Calculated properties

At the MS-PBEl level, Ag9Cu (space group C2/m) (remark: doubtful: it includes the strain energy of another functional's geometry) shows a formation energy per atom of 0.03 eV atom⁻¹.